{"formula": "PdPtAs4", "sg": "P21/c, monoclinic", "case": "(001) surface, 6.0 Å film", "xc": "PET-OMAD-S (machine-learned potential)", "surface energy [J m-2]": 0.95}
{"formula": "CaCu6O8", "sg": "Fm-3m", "case": "N substituting for O, 1 in 32", "xc": "vdW-DF2", "density of states N(E) averaged over approximately EF ± 0.4 eV [states/eV per atom]": 0.514}
{"formula": "IrAlO4", "sg": "Cmmm, orthorhombic", "case": "(100) surface, 9.3 Å film", "xc": "r2SCAN", "work function φ [eV]": 7.25}
{"formula": "Ca2AuGa", "sg": "Fm-3m, cubic", "case": "neutral gallium monovacancy, 32-atom cell, from the pure elements", "xc": "N12", "remark": "doubtful: it includes the strain energy of another functional's geometry", "defect formation energy [eV]": 0.77}
{"formula": "ZnMn3O7", "sg": "R-3, rhombohedral", "case": "neutral interstitial manganese, 44-atom cell", "xc": "HSE06", "remark": "not the ground state", "computed largest Eg near the Fermi energy [eV]": 2.195, "computed HOMO-LUMO gap [eV]": 0.089, "total magnetization of the cell [Bohr magnetons]": 43, "maximum atom-resolved spin moment [Bohr magnetons]": 4.307}
{"formula": "RhPt8Al2", "sg": "C2/m, monoclinic", "case": "(001) surface, 11.8 Å film", "xc": "HSE06", "remark": "doubtful: it includes the strain energy of another functional's geometry", "surface energy [J m-2]": 1.91}
{"formula": "Hf2Zr2C2SO", "sg": "P2/m, monoclinic", "xc": "vdW-DF2", "remark": "doubtful: it includes the strain energy of another functional's geometry", "energy relative to the composition-weighted average of Zr4C2SO and Hf4C2SO in their R-3m forms [meV per atom]": 2.519}
{"formula": "TiVO4", "sg": "I-4m2, tetragonal", "xc": "LAK", "density of states N(E) averaged over approximately EF ± 0.4 eV [states/eV per atom]": 0.434, "spin polarization near the Fermi level [%]": 99.65, "maximum atom-resolved spin moment [Bohr magnetons]": 1.055}